DFT results

We ran r²SCAN with HSE06 band edges on the point defect Al_i in beta-trisilicon tetranitride (P6_3/m, hexagonal) (remark: a lower state may be missing; a charge may not be stable; an unsure finite-size correction; the carriers may be the host's own; the host's gap may be too narrow) and found that its transition level above valence band (-3/-4) is 5.48 eV, its transition level below conduction band (-3/-4) is 0.29 eV, its transition level above valence band (-4/-5) is 5.55 eV and its transition level below conduction band (-4/-5) is 0.21 eV. We ran r²SCAN+rVV10 on Cl_S in free-standing monolayer Janus 2H-MoSSe (remark: such values missed their lab check) and found that its transition level above valence band (+1/0) is 1.14 eV, its transition level below conduction band (+1/0) is 0.52 eV, its transition level relative to the vacuum level (+1/0) is -4.74 eV, its transition level above valence band (0/-1) is 1.86 eV, its transition level below conduction band (0/-1) is -0.20 eV and its transition level relative to the vacuum level (0/-1) is -4.02 eV. We ran DD-RSH-CAM on interstitial Fe in MgO (Fm-3m) (remark: a lower state may be missing; less sure for a partly filled d or f shell; the host's gap may be too wide; this method missed its lab check) and found that its transition level above valence band (0/-1) is 8.39 eV and its transition level below conduction band (0/-1) is 0.13 eV. When Ta on Si's site in zinc-blende SiGe (F-43m) (an ordered alloy, net spin 0 μB at charge +1 and 1 μB at charge 0, in a metastable form at charge +1) is calculated with DFT-HSE06, the transition level above valence band (+1/0) is 0.10 eV and the transition level below conduction band (+1/0) is 0.99 eV.